Computed values

When SrRbI₂Cl [P4/mmm, #123] is calculated with HSE06 hybrid DFT, the calculated lowest direct bandgap is 4.87 eV, the calculated Eg^SOC is 4.41 eV and the calculated direct band gap with SOC is 4.53 eV. We ran HSE06 hybrid DFT on V₄CaO₈ [Cm, #8] and found that its calculated lowest direct bandgap is 1.45 eV. When orthorhombic MoRb₂O₄ [Pnma, #62] is calculated with HSE06 hybrid DFT, the calculated lowest direct bandgap is 6.15 eV and the calculated Eg^SOC is 6.15 eV. When Ti₃FeBaNa₂KSi₄O₁₈ [P1, #1] is calculated with HSE06 hybrid DFT, the calculated lowest direct bandgap is 3.98 eV. When W₂CeBaN₆ [Amm2, #38] is calculated with HSE06 hybrid DFT, the calculated lowest direct bandgap is 1.13 eV, the calculated Eg^SOC is 0.71 eV and the calculated direct band gap with SOC is 1.02 eV. We ran HSE06 hybrid DFT on AmCsTe₄ [P4/nbm, #125] and found that its calculated lowest direct bandgap is 0.30 eV. When PrLa₄N₅ [Immm, #71] is calculated with HSE06 hybrid DFT (remark: 4f levels left out), the calculated lowest direct bandgap is 0.77 eV. When ZrY₂Na₂Se₆ [C2/m, #12] is calculated with HSE06 hybrid DFT, the calculated lowest direct bandgap is 2.61 eV, the calculated Eg^SOC is 1.95 eV and the calculated direct band gap with SOC is 2.59 eV. When YDyRb₂Se₄ [P2/m, #10] is calculated with r2SCAN+rVV10 (remark: 4f levels left out), the calculated lowest direct bandgap is 2.25 eV. We ran HSE06 hybrid DFT on Sr₃TeO₆ [P1̄, #2] and found that its calculated lowest direct bandgap is 5.12 eV, its calculated Eg^SOC is 5.13 eV and its calculated direct band gap with SOC is 5.13 eV. When CsCuAlF6 [Pnma] is calculated with r2SCAN+U, the calculated lowest direct bandgap is 2.97 eV. We ran HSE06 hybrid DFT on CaNpP2 [R-3m] and found that its calculated lowest direct bandgap is 1.13 eV. We ran HSE06 hybrid DFT on Ba2PbTe3 [Immm] and found that its calculated lowest direct bandgap is 2.21 eV, its calculated Eg^SOC is 1.73 eV and its calculated direct band gap with SOC is 1.86 eV. When GaBiSr₂Te₅ [Cmc2₁, #36] is calculated with HSE06 hybrid DFT, the calculated lowest direct bandgap is 1.28 eV, the calculated Eg^SOC is 0.99 eV and the calculated direct band gap with SOC is 1.01 eV. We ran r2SCAN+U on Ni₂CdF₆ [P4₂/mnm, #136] and found that its calculated lowest direct bandgap is 4.27 eV. We ran HSE06 hybrid DFT on WCrLaO₆ [P3̄1c, #163] and found that its calculated lowest direct bandgap is 3.78 eV and its calculated Eg^SOC is 3.59 eV.